Simulation summary

Within r2SCAN, a freestanding 0.86-nm-diameter nanowire oriented along the [100] direction of nickel disilicide (Fm-3m, cubic) (wire stoichiometry Ni8Si16, 24 atoms in the 1D unit cell, temperature 300 K, axial current flow) (remark: not checked against measurements; magnetic here, unlike the bulk, perhaps spuriously; another spin state competes) is found to have a G_ball of 4.79 G₀, a specific ballistic conductance G_b/A of 0.641 ×10¹⁵ S/m², a (G_bal/A)/(G_bal/A)_bulk of 1.23, a σ/σ_bulk in the constant relaxation time approximation with τ = τ_bulk of 0.699 and a percentage of ballistic conductance carried by majority-spin electrons of 54 %.
Within ωB97X-D3(BJ), gaseous SeF2⁻ (doublet, anion of: selenium difluoride) is found to have a harmonic frequency ω_1 (of 4 modes, lowest first) of 68 1/cm, a harmonic frequency ω_2 (of 4 modes, lowest first) of 71 1/cm, a harmonic frequency ω_3 (of 4 modes, lowest first) of 393 1/cm and a harmonic frequency ω_4 (of 4 modes, lowest first) of 448 1/cm.